{"compound": "α-cristobalite SiO2(101) with 4.9 single Si-OH groups per nm²", "system": "reaction O-Ni(C5H5)* + H2O + H2O → O-Ni(OH)* + CpH + H2O (co-reactant's ligand exchange; following O-H* + NiCp2 → O-Ni(C5H5)* + CpH; the grafted Ni is bonded to one O of the surface), 1.63 nm² simulation cell", "method": "r²SCAN+rVV10", "bond distance of the new Ni-O bond in the product state [angstrom]": 1.81}